When the reaction Ru(acac)3(g) + 3/4 AlH3(N(CH3)3)(g) → Ru(s) + 3/4 AlH3(g) + Hacac(g) + 19/4 C2H4(g) + 2 CO2(g) + 3/4 HCN(g) (Hacac: acetylacetone (enol), acac: acetylacetonate) is calculated with optB88-vdW//rev-vdW-DF2 (remark: this method missed its lab check, putting depositions too far uphill), the electronic reaction energy is 4.99 eV, the reaction free energy with each gas at 1 bar (200 °C) is -1.31 eV, the reaction free energy with each gas at 1 bar (300 °C) is -2.49 eV and the reaction free energy with each gas at 1 bar (400 °C) is -3.65 eV.
When the reaction Ru(EtCp)2(g) + Al(CH3)3(g) → RuAl(s) + 17/7 cyclo[C(CHCH3)CHCHCHCH](g) + 53/14 H2(g) is calculated with optB88-vdW//rev-vdW-DF2 (remark: this method missed its lab check, putting depositions too far uphill), the electronic reaction energy is 2.72 eV, the reaction free energy with each gas at 1 bar (200 °C) is -0.50 eV, the reaction free energy with each gas at 1 bar (300 °C) is -1.02 eV and the reaction free energy with each gas at 1 bar (400 °C) is -1.55 eV.
We ran optB88-vdW//rev-vdW-DF2 on the reaction 3 AlH3(N(CH3)3)(g) + MoF6(g) → Mo(s) + 3 AlHF2(g) + 3 N(CH3)3(g) + 3 H2(g) (remark: this method missed its lab check, putting depositions too far uphill) and found that its electronic reaction energy is -4.93 eV, its reaction free energy with each gas at 1 bar (200 °C) is -8.59 eV, its reaction free energy with each gas at 1 bar (300 °C) is -9.30 eV and its reaction free energy with each gas at 1 bar (400 °C) is -10.00 eV.
We ran rev-vdW-DF2 on the reaction AlH3(N(CH3)3)(g) + IrF6(g) → Ir(s) + AlF3(g) + N(CH3)3(g) + 3 HF(g) (remark: this method missed its lab check, putting depositions too far uphill) and found that its electronic reaction energy is -9.69 eV, its reaction free energy with each gas at 1 bar (200 °C) is -11.64 eV, its reaction free energy with each gas at 1 bar (300 °C) is -12.07 eV and its reaction free energy with each gas at 1 bar (400 °C) is -12.49 eV.
We ran rev-vdW-DF2 on the reaction Ni(CH2CHCH2)Cp(g) + SiH3N(CH3)2(g) → NiSi(s) + 8/5 CpH(g) + CH3NCH2(g) + 11/5 H2(g) (remark: this method missed its lab check, putting depositions too far uphill) and found that its electronic reaction energy is 0.07 eV, its reaction free energy with each gas at 1 bar (200 °C) is -1.88 eV, its reaction free energy with each gas at 1 bar (300 °C) is -2.22 eV and its reaction free energy with each gas at 1 bar (400 °C) is -2.56 eV.
We ran rev-vdW-DF2 on the reaction 2 Ni2Si(s) + Si2H6(g) → 4 NiSi(s) + 3 H2(g) (remark: not checked against measurements) and found that its electronic reaction energy is -1.30 eV, its reaction free energy with each gas at 1 bar (200 °C) is -2.25 eV, its reaction free energy with each gas at 1 bar (300 °C) is -2.41 eV and its reaction free energy with each gas at 1 bar (400 °C) is -2.59 eV.
We ran rev-vdW-DF2 on the reaction IrCp(CO)2(g) + Al(CH3)3(g) + H2(g) → IrAl(s) + CpH(g) + 1/3 C2H2(g) + 2 CO(g) + 7/3 CH4(g) (remark: this method missed its lab check, putting depositions too far uphill) and found that its electronic reaction energy is -1.19 eV, its reaction free energy with each gas at 1 bar (200 °C) is -2.62 eV, its reaction free energy with each gas at 1 bar (300 °C) is -2.93 eV and its reaction free energy with each gas at 1 bar (400 °C) is -3.22 eV.
When the reaction 14 Mo(s) + Mo(CO)6(g) → 6 Mo2C(s) + 3 MoO2(s) is calculated with optB88-vdW//rev-vdW-DF2 (remark: this method missed its lab check, putting depositions too far uphill), the electronic reaction energy is -13.02 eV, the reaction free energy with each gas at 1 bar (200 °C) is -11.33 eV, the reaction free energy with each gas at 1 bar (300 °C) is -10.93 eV and the reaction free energy with each gas at 1 bar (400 °C) is -10.54 eV.